DFT results

| formula | symmetry | functional | volume per atom [Å^3/atom] |
|---|---|---|---|
| Sn2SeTe | R-3m | PET-OMat-S (machine-learned potential) | 30.2 |
| Ca$_{2}$NF | I4$_{1}$/amd | PBEsol | 15.0 |
| In$_{3}$AgAs$_{2}$Te$_{2}$ | P-4m2 | PET-OMAD-S (machine-learned potential) | 30.6 |
| ZrNiCuAl | P-3m1 | PET-OMat-S (machine-learned potential) | 15.1 |